First-principles data

Q: What does DFT-r2SCAN give for the (100) face of Cl<sub>4</sub>Cs<sub>2</sub>I<sub>2</sub>Nb [I4/mmm] (thickness t = 3.9 Å)?
A: The surface energy is 0.1 J/m2.

Task: estimate the DFT-HSE06 result for the (11-20) face of Pt<sub>3</sub>Rh [R-3m] (thickness t = 5.5 Å) (remark: doubtful: it includes the strain energy of another functional's geometry).
Answer: surface energy 2.2 J/m2

Task: estimate the DFT-HSE06 result for the (110) face of FeSi-type AlPd (thickness t = 10.3 Å) (remark: doubtful: it includes the strain energy of another functional's geometry).
Answer: surface energy 1.9 J/m2

Task: estimate the DFT (LDA) result for the (100) face of CS<sub>2</sub>Se<sub>3</sub>Y<sub>6</sub> [C2/m] (thickness t = 9.5 Å) (remark: doubtful: it includes the strain energy of another functional's geometry).
Answer: surface energy 1.4 J/m2

Q: What does PBEsol+D3(BJ) give for the (100) surface of BaH2TeO2F4 [Pmn21] (8.2 Å film) (remark: doubtful: it includes the strain energy of another functional's geometry)?
A: The surface energy is 0.3 J/m2.

Task: estimate the r2SCAN+D3(BJ) result for the (110) face of CGeSi<sub>2</sub> [Fmm2] (thickness t = 13.0 Å) (remark: doubtful: it includes the strain energy of another functional's geometry).
Answer: surface energy 1.3 J/m2

Q: What does r2SCAN+rVV10 give for the (100) face of CdPb<sub>3</sub>S<sub>4</sub> [Imm2] (thickness t = 4.1 Å)?
A: The surface energy is 0.4 J/m2.

Q: What does MS1 give for the (11-20) face of CaO<sub>3</sub>Zr [R3c] (thickness t = 5.6 Å) (remark: doubtful: it includes the strain energy of another functional's geometry)?
A: The surface energy is 1.1 J/m2.

Q: What does WC give for the (11-20) face of KLiS [P6<sub>3</sub>/mmc] (thickness t = 10.4 Å) (remark: doubtful: it includes the strain energy of another functional's geometry)?
A: The surface energy is 0.5 J/m2.

Task: estimate the WC result for the (100) surface of SnAs [I4mm] (4.0 Å film) (remark: doubtful: it includes the strain energy of another functional's geometry).
Answer: surface energy 0.6 J/m2

Q: What does DFT-HSE06 give for the (010) face of Ge<sub>2</sub>Sb<sub>2</sub>SeTe<sub>4</sub> [Cm] (thickness t = 8.9 Å) (remark: doubtful: it includes the strain energy of another functional's geometry)?
A: The surface energy is 0.2 J/m2.

Q: What does DFT-PBEsol give for the (010) face of Al<sub>2</sub>AsSb [R-3m] (thickness t = 3.8 Å)?
A: The surface energy is 0.5 J/m2.

Task: estimate the PET-OMat-S (machine-learned potential) result for the (100) surface of Sc3As2Se [Immm] (7.6 Å film).
Answer: surface energy 1.2 J/m2

Task: estimate the DFT-HSE06 result for the (110) face of LaPPt<sub>2</sub>Sn [P4/nmm] (thickness t = 6.7 Å) (remark: doubtful: it includes the strain energy of another functional's geometry).
Answer: surface energy 1.0 J/m2

Task: estimate the DFT-PBEsol result for the (110) surface of Fe4NiAl5 [P4/mmm] (6.1 Å film).
Answer: surface energy 2.3 J/m2

Q: What does DFT-r2SCAN give for the (10-10) face of CoF<sub>6</sub>Pt [R-3] (thickness t = 7.2 Å)?
A: The surface energy is 0.9 J/m2.